formula, space group, case, functional, remark, result, experiment
Ba3MoN3, P63/m, -, r2SCAN, -, enthalpy of formation -0.91 eV/atom, -
monoclinic F16Mn24O32Si7Sn, Cm, carriers: electrons, HSE06, without spin-orbit coupling, HSE06 electron effective mass along the lightest direction 0.59 m0; largest principal electron effective mass (HSE06) 0.76 m0; assured electron density-of-states effective mass (HSE06) 0.47 m0; electron complexity factor (HSE06) 0.6; assured electron complexity factor (HSE06) 0.6; minimum vertical separation between the two lowest conduction bands near the CBM (HSE06) 1.15 eV, -
brownmillerite In2O5Sr2, Ima2, -, r²SCAN+rVV10, -, K_0 114 GPa, -
(1 1 1) tetragonal In3Rh surface, P4_2/mnm, -, RPBE, -, vacuum work function 3.85 eV, -
(0 1 0) orthorhombic MnPaSi2 surface, Cmcm, -, r²SCAN+rVV10, -, vacuum work function 4.78 eV, -
tetragonal AlKTe2, I4/mcm, -, QSGW with the vertex, -, fundamental gap from vertex-corrected quasiparticle self-consistent GW 3.12 eV; vertex-corrected QSGW direct band gap 3.22 eV, -
(0 1 2) orthorhombic BHf4N2 surface, Cmcm, -, PBEsol, -, surface energy γ 2.25 J/m², -
Sr6YAl(BO3)6, R-3, -, r2SCAN, -, D_calc 4.25 g cm⁻³; energy relative to competing phases -20 meV/atom; cohesive energy E_c 6.49 eV/atom, -
Sr2Zr3O8, C2/m, -, r2SCAN, -, magnetization M 0.00 μB per atom, -
RePt8, I4/mmm, (110) surface, r2SCAN, -, surface energy γ 1.79 J/m², -
monoclinic As2BaP, C2/m, -, r2SCAN, -, D_calc 4.82 g cm⁻³; energy relative to competing phases 9 meV/atom, -
InSbSe, R-3m, -, optB86b-vdW, -, D_calc 5.47 g cm⁻³; energy relative to competing phases 216 meV/atom; D(E_F) 0.75 per eV per atom, -
Ag4In, Pnma, -, r2SCAN, -, D_calc 9.95 g cm⁻³; energy relative to competing phases 21 meV/atom; cohesive energy E_c 2.80 eV/atom; D(E_F) 0.30 per eV per atom, -
monoclinic Ca2GePt6, C2/m, F in an interstitial position, r2SCAN, -, binding energy for single-F insertion 2.29 eV; partial atomic volume of a single added F atom 6.2 Å3; change in total cell magnetisation on addition of one fluorine atom 0.00 Bohr magnetons, -
triclinic Cr3O28P8SbZn4, P1, -, HSE06, the magnetic order is undecided, magnetization M 0.11 μB per atom, -
orthorhombic Cu5Ga2Pd, Pbam, -, r2SCAN, -, magnetization M 0.00 μB per atom, -
Y3Ge5, Fdd2, (021) surface, r2SCAN, -, surface energy γ 0.93 J/m², -
hexagonal AuSb, P6_3/mmc, -, r²SCAN+rVV10, -, enthalpy of formation 0.03 eV/atom, -
Tl2SeO4, Pnma, -, r2SCAN, -, magnetization M 0.00 μB per atom, -
rock salt AsSc, -, -, r2SCAN, -, D_calc 4.85 g cm⁻³; cohesive energy E_c 5.03 eV/atom; D(E_F) 0.107 per eV per atom, cohesive energy = 227 kcal/mol (six-coordinate structure)
triclinic Al3B8Ga3O24Y2, P1, -, r2SCAN, -, enthalpy of formation -2.84 eV/atom, -
monoclinic CoO6TeZn2, C2/c, -, r²SCAN+U, the magnetic order is undecided, site magnetic moment (max.) 2.60 Bohr magnetons; μ_0M_s 0.00 T; energetic preference for ferromagnetism over the lowest-lying alternative ordering 0.0 meV per magnetic atom, -
(1 1 1) tetragonal Fe7Ga surface, P4/mmm, -, r2SCAN, -, surface energy γ 2.32 J/m², -
Sc2Ni3Ru, P63/mmc, (10-10) surface, r2SCAN, "on (10−10), S next to Ni and Sc, H to Sc", H2S dissociation barrier relative to the adsorbed molecule at the r2SCAN level 0.08 eV, -